First-principles data

amorphous InGaZnO4 of low density (5.24 g/cm³), Zn atom (bonded to 4 O; 3.93 Å from the defect) at interstitial H (charge -1; as H on metal; nearest metals In at 1.7 Å, Ga at 3.1 Å, Ga at 3.5 Å, Zn at 3.7 Å and Ga at 3.7 Å) | HSE06 on r²SCAN geometries (remark: such values missed their lab check; a learned potential made the glass; usually not the lowest form at this charge) | quadrupole coupling C_Q of ⁶⁷Zn: 28.4 MHz
amorphous InGaZnO_x (In/Ga/Zn molar ratio 1/1/2), Zn atom (bonded to 4 O at 1.95 to 2.15 Å), melt-quench model no. 3, without defects | r²SCAN with semicore states (remark: such values missed their lab check; a learned potential made the glass) | quadrupole coupling C_Q of ⁶⁷Zn: 26.8 MHz